DFT results

Formula, Case, Functional, Remark, Result
TiS3 (001) [P21/m]/Ag4SiO4 (111) [P42/n], -, r2SCAN+rVV10, -, interfacial work of separation 0.40 J/m^2; shortest nearest-neighbour distance across the interface 2.52 Å; interfacial dipole -0.60 eV
Pb2O3 (100) [P21/c]/BiScO3 (010) [Cc], -, r2SCAN+rVV10, -, interfacial work of separation 0.82 J/m^2; shortest nearest-neighbour distance across the interface 2.15 Å; interfacial dipole 0.29 eV
Cu (111)/MoO2 (010), -, r2SCAN+rVV10, -, "interfacial work of separation 1.10 J/m^2; effective work of adhesion min(W_sep, 2γ_metal) 1.10 J/m^2; wetting angle θ 114 °; equilibrium interfacial distance d0 1.56 Å"
Ga2O3 (10-11) [R-3c] on a ZnSiO3 (110) [C2/c] substrate, -, r2SCAN+rVV10 with HSE06 band edges, -, ΔEv (Ga2O3 relative to ZnSiO3) 0.10 eV; ΔEc (Ga2O3 relative to ZnSiO3) -0.82 eV
C49-TiSi2(010) contact on Si0.5Ge0.5(001) with Al at the Ge or Si site of the interface, 2D concentration of 1.62×10¹⁴ atoms per cm², DFT (r2SCAN), a nearly equal site gives another shift; an idealized interface; this method failed its lab check, "relative energy of the substitutional impurity on the Si site in the third atomic layer of C49-TiSi2, referenced to the main interface site 0.10 eV; relative substitution energy, Si site, C49-TiSi2 bulk, vs. main interface site 0.26 eV"
Pd13Te3 (100) [Fd-3m]/ScN (100) [Fm-3m], -, r2SCAN+rVV10, -, shortest nearest-neighbour distance across the interface 2.06 Å; interfacial dipole 1.27 eV
V3Si/O-terminated diamond (111), -, r2SCAN with HSE06 band edges, this method failed its lab check, n-type Schottky barrier height 3.38 eV; p-type Schottky barrier height 1.91 eV
amorphous SiO2/largely crystalline HfO2 with a mixed oxide layer of 75% Mg and 25% Pr, -, DFT (r2SCAN), a learned potential made the glass, threshold voltage shift ΔVth -0.412 V; increase in stack thickness 1.750 Å; energy difference ΔE per cation relative to the parent oxide crystal -0.110 eV
Ba/BAs (001), -, r2SCAN with HSE06 band edges, this method failed a lab check: a barrier's change between two contacts on one III–V crystal; this method failed a lab check: a barrier's change between two nitrides or other such compounds on Si or Ge, n-type Schottky barrier height 1.42 eV; p-type Schottky barrier height 0.34 eV
Cmc21 Si2N2O(100) on Pnma LaFeO3(110), -, r2SCAN+rVV10 with HSE06 band edges, -, ΔEv (Si2N2O relative to LaFeO3) -0.77 eV; ΔEc (Si2N2O relative to LaFeO3) 2.23 eV
C2/m Ni3Sn4(001) on P42/nmc HfO2(100), -, r2SCAN+rVV10 with HSE06 band edges, this method failed a lab check: a barrier's change between two metals on one substrate, n-type Schottky barrier height 2.58 eV; p-type Schottky barrier height 3.72 eV
Rh/diamond (110), -, DFT (r2SCAN), -, γ_int 3.82 J/m^2